formula & system & theory & remark & segregation energy from the film's middle (negative if favorable) [eV per Lu] \\
\hline
slab model of the tetragonal HfO2 (101) surface (P42/nmc, free-standing, 6 cation layers) & Lu one cation layer below the outermost, 2 Lu-for-Hf substitution and 1 missing O per 45 Å² cell, nothing adsorbed, axes of the 3.6 × 3.6 × 5.2 Å cell & LDA on r²SCAN+rVV10 geometries & the same calculation in r2SCAN+rVV10 missed its lab check; the doped film is only metastable; includes the doped film's leaving its phase with the dopants in the middle & -0.147 \\
a free-standing (-111) film of 6 cation layers cut from monoclinic (P21/c) ZrO2 & bare, doped with 2 Lu for Zr and 1 O vacancy per 44 Å² cell, dopants in the outermost cation layer & r²SCAN on r²SCAN+rVV10 geometries & the same calculation in r2SCAN+rVV10 missed its lab check & -0.741 \\